Calculated properties

| Crystal | Symmetry | System | observed | Theory | Result |
|---|---|---|---|---|---|
| Ir3Co4Ni | P4mm | - | - | DFT-PBEsol | crystal density 15.30 g/cc; mean nearest-neighbor separation 2.511 Å; cell parameter a 2.607 Å; lattice constant c 13.91 Å; average of the 12 shortest interatomic distances from the Ni site 2.592 Å |
| Al$_{8}$N$_{2}$AsP$_{3}$Sb$_{2}$ | C2, No. 5 | - | - | DFT-r2SCAN | crystal density 3.540 g/cc; mean nearest-neighbor separation 2.144 Å; cell parameter a 7.677 Å; lattice constant b 10.43 Å; lattice constant c 7.681 Å; interaxial angle β in the conventional cell 90.00 ° |
| Ga$_{4}$AlAsN$_{6}$ | R3, No. 146 | - | - | DFT-r2SCAN | crystal density 5.439 g/cc; mean nearest-neighbor separation 1.913 Å; cell parameter a 5.674 Å; lattice constant c 15.27 Å; average of the 4 shortest interatomic distances from the As site 2.144 Å |
| Sc$_{6}$GeC | P2/m, No. 10 | - | - | DFT-r2SCAN | crystal density 3.283 g/cc; mean nearest-neighbor separation 2.577 Å; cell parameter a 6.578 Å; lattice constant b 3.279 Å; lattice constant c 8.392 Å; interaxial angle β in the conventional cell 98.06 ° |
| Na$_{3}$NO$_{3}$Se | R3c, No. 161 | - | - | DFT-PBEsol | crystal density 3.041 g/cc; mean nearest-neighbor separation 1.931 Å; cell parameter a 8.268 Å; average of the 2 shortest interatomic distances from the Na site 2.322 Å |
| Sc5GaP6 | P4/mmm | - | - | DFT-r2SCAN | crystal density 3.554 g/cc; mean nearest-neighbor separation 2.639 Å; cell parameter a 3.733 Å; lattice constant c 16.11 Å; average of the 6 shortest interatomic distances from the P site 2.655 Å |
| LaAuTe$_{2}$ | Pc, No. 7 | - | - | DFT-r2SCAN | crystal density 6.464 g/cc; mean nearest-neighbor separation 2.875 Å; cell parameter a 4.863 Å; lattice constant c 7.969 Å; interaxial angle β in the conventional cell 126.8 °; first-shell ⟨d⟩ at the Te site 3.015 Å |
| FeCu$_{3}$ | Cmcm, No. 63 | - | - | DFT-PBEsol | crystal density 8.921 g/cc; mean nearest-neighbor separation 2.504 Å; cell parameter a 5.036 Å; lattice constant b 8.852 Å; lattice constant c 4.117 Å; average of the 12 shortest interatomic distances from the Cu site 2.532 Å |
| MgCuO2 | No. 107 | - | - | rev-vdW-DF2 | crystal density 3.709 g/cc; mean nearest-neighbor separation 1.959 Å; cell parameter a 3.909 Å; lattice constant c 7.022 Å; average of the 4 shortest interatomic distances from the Cu site 1.958 Å |
| Co$_{2}$Pb$_{3}$ | P-3m1, No. 164 | - | - | DFT-r2SCAN | crystal density 11.39 g/cc; mean nearest-neighbor separation 2.656 Å; cell parameter a 4.806 Å; lattice constant c 5.388 Å; first-shell ⟨d⟩ at the Pb site 3.052 Å |
| SbAsSe | P4/nmm, No. 129 | - | - | DFT-PBEsol | crystal density 6.807 g/cc; mean nearest-neighbor separation 2.865 Å; cell parameter a 3.919 Å; lattice constant c 8.754 Å; average of the 9 shortest interatomic distances from the Sb site 3.017 Å |
| AgAlSe2 | Ama2 | - | AgAlSe2 (chalcopyrite, I-42d): density = 5.07 g/cm³ (X-ray) | DFT-r2SCAN | crystal density 4.899 g/cc; mean nearest-neighbor separation 2.424 Å; cell parameter a 8.336 Å; lattice constant b 8.452 Å; lattice constant c 11.27 Å; average of the 4 shortest interatomic distances from the Al site 2.444 Å |
| SnW$_{2}$O$_{8}$ | P-3m1, No. 164 | - | - | HSE06+D3 | crystal density 5.692 g/cc; mean nearest-neighbor separation 1.785 Å; cell parameter a 5.794 Å; lattice constant c 6.164 Å; average of the 6 shortest interatomic distances from the Sn site 2.023 Å |
| ZrNb$_{2}$WS$_{8}$ | P3m1, No. 156 | - | - | r2SCAN+D3(BJ) | crystal density 5.021 g/cc; mean nearest-neighbor separation 2.478 Å; cell parameter a 3.343 Å; lattice constant c 24.51 Å; average of the 6 shortest interatomic distances from the W site 2.446 Å |
| Cr3Si-type Mo$_{3}$Pt | - | -1% (001) biaxial strain | - | DFT-r2SCAN | crystal density 13.08 g/cc; mean nearest-neighbor separation 2.548 Å; smallest first-neighbour distance of molybdenum 2.457 Å; d$_{max}$ from Mo to its first coordination shell 3.065 Å; lattice strain Δd/d$_{0}$ of the (001) planes 0.693 % |
| CsCl-type UBi | - | - | UBi (tetragonal): density = 13.6 g/cm³ | DFT-PBEsol | crystal density 14.00 g/cc; mean nearest-neighbor separation 3.254 Å; cell parameter a 3.757 Å; average of the 8 shortest interatomic distances from the Bi site 3.254 Å |